When CaCu2Ga8 (1 0 3) [#139] is calculated with r²SCAN, the surface energy per unit area is 0.91 J m⁻².
When Ba8In8O19 (1 1 -1) [#8] is calculated with r²SCAN, the surface energy per unit area is 0.98 J m⁻².